First-principles data

[HSE06 on r2SCAN geometries] a-InGaZnO₄ at a low density of 4.75 g/cm³, O atom (bonded to 2 In and 1 Zn; 3.85 Å from the defect) at interstitial H (charge -1; as H on metal; nearest metals In at 1.8 Å, Ga at 2.7 Å, Zn at 2.8 Å, Ga at 3.1 Å and In at 3.3 Å) (remark: such values missed their lab check; a learned potential made the glass; usually not the lowest form at this charge): quadrupole coupling C_Q of ¹⁷O = 5.61 MHz
[HSE06 on r2SCAN geometries] amorphous InGaO_x (In/Ga = 1/1), O atom (bonded to 2 In and 1 Ga; to 3 In and 1 Ga without the defect; 3.62 Å from the defect) at interstitial H (charge +1; as a hydroxyl; nearest metals Ga at 2.4 Å, In at 2.7 Å, In at 2.8 Å, Ga at 3.1 Å and Ga at 3.3 Å) (remark: such values missed their lab check; a learned potential made the glass): quadrupole coupling C_Q of ¹⁷O = 5.12 MHz
[LAK on r2SCAN geometries] amorphous 3:2:1 indium-gallium-zinc oxide, O atom (bonded to 2 In and 1 Ga; 3.01 Å from the defect) at an O vacancy (charge +2; the missing O was bonded to 2 In, 1 Ga and 1 Zn; nearest metals Zn at 2.5 Å, In at 2.8 Å, Ga at 2.8 Å, In at 3.3 Å and In at 3.5 Å) (remark: such values missed their lab check; a learned potential made the glass; includes a lasting rearrangement of the glass): quadrupole coupling C_Q of ¹⁷O = 5.01 MHz
[LAK on r2SCAN geometries] amorphous In-Ga oxide (In:Ga = 3:1), O atom (bonded to 3 In and 1 Ga; 2.92 Å from the defect) at an O vacancy (charge 0; the missing O was bonded to 3 In and 1 Ga; nearest metals Ga at 1.5 Å, In at 1.8 Å, In at 2.4 Å, In at 3.3 Å and Ga at 3.3 Å) (remark: such values missed their lab check; a learned potential made the glass): quadrupole coupling C_Q of ¹⁷O = 3.08 MHz
[DFT-r2SCAN] amorphous In-Ga-Zn oxide (In:Ga:Zn = 2:1:3), O atom (bonded to 1 In, 1 Ga and 2 Zn; to 1 In, 1 Ga and 1 Zn without the defect; 2.15 Å from the defect) at an O vacancy (charge +2; the missing O was bonded to 1 In, 1 Ga and 2 Zn; nearest metals Zn at 1.8 Å, In at 2.1 Å, Zn at 2.5 Å, Ga at 2.7 Å and Zn at 3.1 Å) (remark: such values missed their lab check; a learned potential made the glass; includes a lasting rearrangement of the glass): quadrupole coupling C_Q of ¹⁷O = 3.11 MHz, field-gradient asymmetry η = 0.65
[HSE06 on r2SCAN geometries] amorphous 3:1:2 indium-gallium-zinc oxide, O atom (bonded to 1 In and 3 Zn; 3.81 Å from the defect) at an O vacancy (charge 0; the missing O was bonded to 1 In, 1 Ga and 2 Zn; nearest metals Ga at 1.7 Å, Zn at 1.8 Å, Zn at 1.9 Å, In at 2.6 Å and Ga at 3.3 Å) (remark: such values missed their lab check; a learned potential made the glass): quadrupole coupling C_Q of ¹⁷O = 2.20 MHz
[LAK on r2SCAN geometries] amorphous 2:1:1 indium-gallium-zinc oxide, O atom (bonded to 4 In at 2.11 to 2.28 Å), melt-quench model no. 4, without defects (remark: such values missed their lab check; a learned potential made the glass; the sign means little, as η is near 1): quadrupole coupling C_Q of ¹⁷O = -2.26 MHz
[DFT-r2SCAN] amorphous GaZnO_x (Ga/Zn = 1/1), O atom (bonded to 2 Ga and 1 Zn at 1.81 to 1.91 Å), melt-quench model no. 1, without defects (remark: such values missed their lab check; a learned potential made the glass): quadrupole coupling C_Q of ¹⁷O = 5.68 MHz, field-gradient asymmetry η = 0.45
[DFT-r2SCAN] amorphous 1:3:6 indium-gallium-zinc oxide, O atom (bonded to 3 Zn at 1.83 to 1.89 Å), melt-quench model no. 3, without defects (remark: such values missed their lab check; a learned potential made the glass): quadrupole coupling C_Q of ¹⁷O = 5.01 MHz, field-gradient asymmetry η = 0.23
[HSE06 on r2SCAN geometries] amorphous In-Ga-Zn oxide (In:Ga:Zn = 3:1:1), O atom (bonded to 3 In; to 4 In without the defect; 3.31 Å from the defect) at an O vacancy (charge +2; the missing O was bonded to 3 In and 1 Ga; nearest metals Ga at 2.1 Å, In at 2.5 Å, In at 2.5 Å, In at 2.7 Å and In at 3.3 Å) (remark: such values missed their lab check; a learned potential made the glass): quadrupole coupling C_Q of ¹⁷O = 4.48 MHz
[DFT-r2SCAN] amorphous 1:1:4 indium-gallium-zinc oxide, O atom (bonded to 4 Zn; 2.66 Å from the defect) at interstitial H (charge -1; as H on metal; nearest metals Zn at 1.7 Å, Zn at 1.8 Å, Zn at 2.2 Å, Zn at 2.7 Å and Zn at 2.9 Å) (remark: such values missed their lab check; a learned potential made the glass; usually not the lowest form at this charge): quadrupole coupling C_Q of ¹⁷O = 0.66 MHz, field-gradient asymmetry η = 0.73
[LAK on r2SCAN geometries] amorphous In₂O₃, O atom (bonded to 4 In; 3.17 Å from the defect) at an O vacancy holding two H (charge +2; as one H on metal and a hydroxyl; the missing O was bonded to 4 In; nearest metals In at 2.0 Å, In at 2.3 Å, In at 2.4 Å, In at 3.0 Å and In at 3.7 Å) (remark: such values missed their lab check; a learned potential made the glass): quadrupole coupling C_Q of ¹⁷O = -1.92 MHz
[LAK on r2SCAN geometries] amorphous 2:1:2 indium-gallium-zinc oxide, O atom (bonded to 2 In and 1 Ga; 2.79 Å from the defect) at an O vacancy (charge 0; the missing O was bonded to 1 In and 3 Zn; nearest metals Zn at 1.5 Å, Zn at 1.6 Å, In at 2.0 Å, Zn at 3.1 Å and Ga at 3.6 Å) (remark: such values missed their lab check; a learned potential made the glass): quadrupole coupling C_Q of ¹⁷O = 5.15 MHz
[HSE06 on r2SCAN geometries] amorphous 4:2:3 indium-gallium-zinc oxide, O atom (bonded to 1 In, 1 Ga and 1 Zn; 2.92 Å from the defect) at interstitial H (charge +1; as a hydroxyl; nearest metals Zn at 2.3 Å, Zn at 2.4 Å, In at 2.7 Å, In at 2.8 Å and Ga at 2.9 Å) (remark: such values missed their lab check; a learned potential made the glass; the structure isn't a minimum in HSE06; includes a lasting rearrangement of the glass): quadrupole coupling C_Q of ¹⁷O = 5.55 MHz
[LAK on r2SCAN geometries] amorphous InGaO_x (In/Ga = 1/5), O atom (bonded to 3 Ga; 2.70 Å from the defect) at interstitial H (charge +1; as a hydroxyl; nearest metals Ga at 2.3 Å, Ga at 2.6 Å, Ga at 2.6 Å, Ga at 2.7 Å and Ga at 2.9 Å) (remark: such values missed their lab check; a learned potential made the glass): quadrupole coupling C_Q of ¹⁷O = 4.87 MHz
[LAK on r2SCAN geometries] amorphous 1:3:2 indium-gallium-zinc oxide, O atom (bonded to 2 Ga and 1 Zn; 2.98 Å from the defect) at an O vacancy (charge 0; the missing O was bonded to 3 Ga; nearest metals Ga at 1.4 Å, Ga at 1.7 Å, Ga at 1.9 Å, Zn at 3.5 Å and Zn at 3.5 Å) (remark: such values missed their lab check; a learned potential made the glass): quadrupole coupling C_Q of ¹⁷O = 5.10 MHz